DFT results

MoCoNiCu in I4̄m2, No. 119 / PET-OMat-S (machine-learned potential) (remark: without LO-TO splitting) / highest zone-center phonon frequency 259 cm-1
TiCrAlC in P3̄m1, No. 164 / MACE-MPA-0 (machine-learned potential) (remark: without LO-TO splitting) / highest zone-center phonon frequency 629 cm-1
Co₂PtNiAl₄ in P4/mmm, No. 123 / GGA-PBEsol (remark: without LO-TO splitting) / highest zone-center phonon frequency 388 cm-1
Cd₂AsBr in P3m1, No. 156 / GGA-PBEsol (remark: without LO-TO splitting) / highest zone-center phonon frequency 151 cm-1
CuZnSSe in P3m1, No. 156 / GGA-PBE (remark: without LO-TO splitting) / highest zone-center phonon frequency 282 cm-1
WCr₂Si₆ in C222, No. 21 / GGA-PBEsol (remark: without LO-TO splitting) / highest zone-center phonon frequency 477 cm-1
Ta2VC3 in Immm / PET-MAD-S 1.6 (machine-learned potential) (remark: without LO-TO splitting) / highest zone-center phonon frequency 644 cm-1
In₃P₂As in I4̄m2, No. 119 / MACE-MPA-0 (machine-learned potential) (remark: without LO-TO splitting) / highest zone-center phonon frequency 313 cm-1
TiPdSi₂ in Pmn2₁, No. 31 / PET-OMAD-S (machine-learned potential) (remark: without LO-TO splitting) / highest zone-center phonon frequency 393 cm-1
ordered In₀.₅Ga₀.₅S₀.₅Se₀.₅ in R3m, No. 160 / PBE+D3(BJ) (remark: without LO-TO splitting) / highest zone-center phonon frequency 307 cm-1
yttrium niobate in P2₁, No. 4 / SevenNet-0 (machine-learned potential) (remark: without LO-TO splitting) / highest zone-center phonon frequency 733 cm-1; vs experimental value: YNbO4 (M fergusonite (monoclinic), C2/c): highest zone-centre phonon = 815 cm⁻¹ (powder, Raman-active modes only, Raman spectroscopy)
MgSnAs₂ in R3m, No. 160 / SevenNet-l3i5 (machine-learned potential) (remark: without LO-TO splitting) / highest zone-center phonon frequency 272 cm-1
Fe₂CoNi in Pmmm, No. 47 / GGA-PBEsol (remark: without LO-TO splitting) / highest zone-center phonon frequency 313 cm-1
AgCuAs₂S₂ in Pmn2₁, No. 31 / PET-OMAD-S (machine-learned potential) (remark: without LO-TO splitting) / highest zone-center phonon frequency 376 cm-1
ScNbSe₄ in P2/m, No. 10 / rev-vdW-DF2 (remark: without LO-TO splitting) / highest zone-center phonon frequency 280 cm-1
Ge2SbAuTe5 in P3m1 / PET-OMAD-S (machine-learned potential) (remark: without LO-TO splitting) / highest zone-center phonon frequency 168 cm-1
Cd2Zn3S3Te2 in R3m / PET-OMat-S (machine-learned potential) (remark: without LO-TO splitting) / highest zone-center phonon frequency 305 cm-1
Ge₃C in P6̄m2, No. 187 / PET-OMat-S (machine-learned potential) (remark: without LO-TO splitting) / highest zone-center phonon frequency 730 cm-1
Ta2WMo2 in C2/m / EAM (force field) (remark: without LO-TO splitting) / highest zone-center phonon frequency 241 cm-1
YSc₅N₆ in C2/m, No. 12 / DFT-LDA (remark: without LO-TO splitting) / highest zone-center phonon frequency 653 cm-1
ordered In₀.₅Ga₀.₅Se₀.₅Te₀.₅ in C2, No. 5 / GGA-PBE (remark: without LO-TO splitting) / highest zone-center phonon frequency 229 cm-1
Mn₃Pd₂Au in Cmmm, No. 65 / MACE-MPA-0 (machine-learned potential) (remark: doubtful: it relaxed to a cell whose proportions differ from the given one's by over 8%; without LO-TO splitting) / highest zone-center phonon frequency 209 cm-1
Hf5ZrN6 in C2/m / PET-OMAD-S (machine-learned potential) (remark: without LO-TO splitting) / highest zone-center phonon frequency 569 cm-1
ordered Ga₀.₅Al₀.₅P₀.₅Sb₀.₅ in R3m, No. 160 / GGA-PBE (remark: without LO-TO splitting) / highest zone-center phonon frequency 362 cm-1